DFT results

| Compound | Space group | System | Functional | Remark | Change in relaxed ideal work of fracture per Be atom (energy at the new surface minus that in the bulk, negative if embrittling) [eV] | Relative change in relaxed work of separation with respect to the pure crystal [%] |
|---|---|---|---|---|---|---|
| Co | P63/mmc | cleavage through a sheet of Be on Co sites in the (0001) plane, 4.78 Be per nm² or 1 per 4 primitive cells of the plane, neutral cell, cut between atomic planes 1.98 Å apart | DFT-PBEsol | this method missed its lab check | -0.16 | -2.3 |
| aluminium | Fm3̄m | cleavage fracture on a (111) plane decorated with Be_Al substitutional defects, 1 Be per 4 primitive in-plane unit cells (planar density 3.63 × 10¹⁴ cm⁻²), electrically neutral cell, fracture plane between layers initially 2.30 Å apart | r2SCAN+rVV10 on r2SCAN geometries | the same calculation in r2SCAN missed its lab check | 0.17 | 4.4 |
| elemental rhodium | Fm3̄m | cleavage fracture on a (111) plane decorated with Be_Rh substitutional defects, 1 Be per 4 primitive in-plane unit cells (planar density 4.0 × 10¹⁴ cm⁻²), electrically neutral cell, fracture plane between layers initially 2.19 Å apart | RPBE on rescaled r2SCAN geometries | the same calculation in r2SCAN missed its lab check; may be of another magnetic state | -0.03 | -0.5 |